Simulation summary

| Compound | Symmetry | Case | Functional | Remark | Result | measured |
|---|---|---|---|---|---|---|
| NbTi3C2N2 | R-3m, no. 166 | at a pressure of 3 GPa | r2SCAN | - | ΔV/V -1.019 % | - |
| Pb3BaO4 | P-62c, no. 190 | - | PBEsol | - | formation enthalpy -1.6 eV per atom | - |
| tetragonal Nb5Ge3 | - | at a pressure of 10 GPa | HSE06 | - | calculated bandgap energy 0.0 eV | Nb5Ge3 (I4/mcm) at ambient pressure: band gap = 0 eV (a metal, no gap) |
| FeTa | Pm-3m, no. 221 | spin arrangement: tetrahedral | r2SCAN | doubtful | relative energy ΔE (FM start = 0) 83.14 meV per Fe atom | - |
| ZrHfSi4C6 | Cm, no. 8 | - | HSE06 | - | strong-absorption onset (α = 10 μm⁻¹) 2.923 eV; optical reflectivity at a wavelength of 589 nm 29.39 %; refractive index at 589 nm 3.367; k at 589 nm 0.032; refractive index at 193 nm 2.100; k at 193 nm 1.754 | - |
| In3Al2P3Sb2 | Imm2 | - | PBEsol | - | formation enthalpy -0.2 eV per atom | - |
| body-centered cubic Ar | - | - | evGW0@r2SCAN | - | calculated bandgap energy 14.2 eV | Ar (fcc, Fm-3m): band gap = 14.19 eV |
| Sc5Sb3S | P63/mcm, no. 193 | - | r2SCAN | - | V/N 21 Å³/atom | - |
| CaSiOSe2 | P212121 | - | r2SCAN | - | electron band mass 0.65 mₑ | - |
| Ti5ScN6 | C2/m, no. 12 | - | r2SCAN | - | formation enthalpy -2.0 eV per atom | - |
| layered perovskite Ta2SrK2O7 | - | -3% uniaxial deformation along [110] | DD-RSH-CAM | - | calculated lowest direct bandgap 5.726 eV | - |
| ZnCd5MgTe7 | R3m, no. 160 | +2% uniaxial deformation along [11-20] | PBEsol | - | V/N 33 Å³/atom | - |
| Mn5Fe2Ni7 | P4/mmm | +1.2% biaxial strain in the (001) plane | r2SCAN | - | DOS within ~0.4 eV of EF 0.611 states/eV per atom; spin polarisation in the vicinity of the Fermi level -52.28 %; highest spin magnetic moment among all atomic sites 3.898 Bohr magnetons; elastic strain energy 1.997 meV per atom; mean in-plane stress σ∥ (positive = tensile) 3.189 GPa | - |
| Tl2Se | P-3m1, no. 164 | - | r2SCAN | - | length of lattice vector a 4.453 Å; mass density 8.117 g/cm³; mean distance to the closest neighbouring atom 3.051 Å | Tl2Se (phase not stated): density = 9.05 g/cm³ (298 K) |
| CuNi5Al2 | I4/mmm | - | EAM (force field) | - | V/N 12 Å³/atom | - |
| KNiGaF6 | P312 | - | LAK | doubtful: it includes the strain energy of another functional's geometry | formation enthalpy -2.9 eV per atom | - |